Calculated properties

| Formula | Space group | Functional | E$_{form}$ [eV atom⁻¹] |
|---|---|---|---|
| MoCuGe24Si32P6 | P1 | r2SCAN | 0.05 |
| TiP$_2$Se$_6$ | No. 146 | r2SCAN+rVV10 | -0.51 |